[r2SCAN on r2SCAN+rVV10 geometries] uncovered (100) face of Si₀.₅Ge₀.₅, reconstructed into asymmetric dimers with primitive (2×2) periodicity, Ti atom (in Cl3Ti; bonded to 3 Cl, and to 2 Ge and 2 Si of the surface) of reacted TiCl4 (split into Cl3Ti (on Ge and Si) and Cl (on Si)), areal coverage of 0.82 per square nanometer (remark: one random arrangement of the alloy; other products may be lower): Ti Bader charge (ground state) = 1.65 e
[r2SCAN on r2SCAN+rVV10 geometries] clean (001) face of TiSi₂ in the C54 structure, surface Ti atom (bonded to 8 Si, and to N of the adsorbate; 0.1 Å above the adsorbate-free surface's top heavy atom; one of 2 alike) beside intact adsorbed Sn(NMe2)4, areal coverage of 0.64 per square nanometer (remark: the thin slab distorts; the surface is metastable, as it has a lower form; partly dissociated, with a bond stretched by over 18%; at best metastable, as a reacted form is lower): Ti Bader charge (ground state) = 1.42 e, final-state partial charge on Ti from Bader analysis, including the charge of the core hole = 1.01 e
[r2SCAN on r2SCAN+rVV10 geometries] hydroxylated anatase TiO2(001), with 4.7 terminal OH per nm², surface Ti atom (bonded to 5 O, and to N of the adsorbate; 1.4 Å below the adsorbate-free surface's top heavy atom) beside intact adsorbed HfCp(NMe2)3, coverage 0.78 per nm² (remark: the real surface's full reconstruction is left out; at best metastable, as a reacted form is lower; less sure, as electrons probably drifted into a level that the hole pulls down): final-state partial charge on Ti from Bader analysis, including the charge of the core hole = 2.08 e
[DFT (r2SCAN)] RuAl (Pm-3m), vacancy-mediated Ti diffusion, from substitutional Ti on the Ru sublattice plus an Ru vacancy, the most stable pair having Ti on an Al site: Bader charge on Ti at the saddle point = 1.32 e, magnetic moment of Ti at the transition state = 0 Bohr magnetons, defect relaxation volume in the saddle-point configuration = 7.8 Å3, minimum Ti-Ru distance at the transition state = 2.35 angstrom, minimum Ti-Al distance at the transition state = 2.77 angstrom
[DFT (r2SCAN)] IrO₂ (P4₂/mnm), interstitial Ti (Tiᵢ) diffusion (remark: a structure wasn't relaxed in its final electronic state): Q_Bader(Ti), lowest-energy state = 1.95 e, local magnetic moment on Ti in the most stable configuration = 0 Bohr magnetons, defect relaxation volume in the ground state = 12.2 Å3, closest Ti-O contact in the lowest-energy structure = 1.94 angstrom, closest Ti-Ir contact in the lowest-energy structure = 2.45 angstrom
[r2SCAN on r2SCAN+rVV10 geometries] TiN(111), with a full layer of NH in the places of the next N, surface Ti atom (bonded to 5 N, and to O of the adsorbate; 1.1 Å below the adsorbate-free surface's top heavy atom; one of 3 alike) beside reacted CO2 (turned into CHNO2 (with NH from the slab, on Ti)), coverage 1.08 per nm² (remark: an idealized termination; other products may be lower): Ti Bader charge (ground state) = 1.93 e, final-state partial charge on Ti from Bader analysis, including the charge of the core hole = 1.56 e
[DFT (r2SCAN)] Ni₂Si (Pnma), interstitial Ti (Tiᵢ) diffusion, c > a > b: Q_Bader(Ti), lowest-energy state = 1.44 e, local magnetic moment on Ti in the most stable configuration = 0 Bohr magnetons, defect relaxation volume in the ground state = 24.8 Å3, closest Ti-Si contact in the lowest-energy structure = 2.52 angstrom, closest Ti-Ni contact in the lowest-energy structure = 2.59 angstrom
[r2SCAN on r2SCAN+rVV10 geometries] bare Ti(0001), surface Ti atom (bonded to 2 H and 9 Ti; 0.1 Å above the adsorbate-free surface's top heavy atom) beside the adsorbed product of the step H2 → H* + H* (H2 dissociates at a bond to H), coverage 0.84 per nm² (remark: the product may have lower forms): Ti Bader charge (ground state) = 0.47 e, final-state partial charge on Ti from Bader analysis, including the charge of the core hole = -0.27 e
[DFT (r2SCAN)] monoclinic HfO2(010) between TiN(001) electrodes with 7.5 more O per nm², Ti atom (bonded to 6 N at 1.96 to 2.34 Å; bonded to the added N; 0.3 Å into the electrode from the electrode's outer plane) at N on O's site (1.5 Å into the monoclinic HfO2(010) from the electrode's outer plane) in a stack (remark: one small model of the interface; includes a wider rearrangement of the stack): Ti Bader charge (ground state) = 1.95 e
[DFT (r2SCAN)] 4H-SiC (P63mc), Ti on Si's site next to interstitial F, 4H polytype, charge -1, on the Si site with 4 C at 1.89 to 1.90 Å, atom: Ti with 1 F at 1.92 Å and 4 C at 2.02 to 2.06 Å, part of the defect: net Bader charge on Ti in the ground state = 1.81 e
[DFT (r2SCAN)] excess Ti atom dissolved in fluorosilicate glass (SiOF) at 7% F, q = 0 e, averaged over the simulation cells (remark: the glass is a bond-switching model; charge or spin leaves the guest in some cells): Bader charge of Ti at the migration saddle point = 1.57 e, total spin magnetic moment at the top of the migration barrier = 2 Bohr magnetons, first-neighbor distance of Ti at the saddle point for migration = 1.83 angstrom, E_strain of the glass (transition state of migration) = 9.65 eV
[DFT (r2SCAN)] β-Ga2O3 (C2/m), Ti on Ga's site next to interstitial O, charge -1, on the Ga site with 6 O at 1.94 to 2.07 Å, atom: Ti with 7 O at 1.91 to 2.36 Å, part of the defect: net Bader charge on Ti in the ground state = 2.27 e
[DFT (r2SCAN)] an extra Ti atom in amorphous Ga2O3, charge +4, mean over cells (remark: a learned potential made the glass): Bader charge of Ti at the migration saddle point = 2.24 e, total spin magnetic moment at the top of the migration barrier = 0.0 Bohr magnetons, first-neighbor distance of Ti at the saddle point for migration = 1.77 angstrom, E_strain of the glass (transition state of migration) = 10.91 eV
[DFT (r2SCAN)] ScAl (Pm-3m), vacancy-mediated Ti diffusion, substitutional on the Al site, paired with V_Al: Bader charge on Ti at the saddle point = -0.01 e, magnetic moment of Ti at the transition state = 1.73 Bohr magnetons, defect relaxation volume in the saddle-point configuration = 14.1 Å3, minimum Ti-Sc distance at the transition state = 2.92 angstrom, minimum Ti-Al distance at the transition state = 3.06 angstrom
[DFT (r2SCAN)] MgO, B_Mg–Ti_Mg complex, charge +3, atom: Ti with 6 O at 1.92 to 2.08 Å, part of the defect: net Bader charge on Ti in the ground state = 2.27 e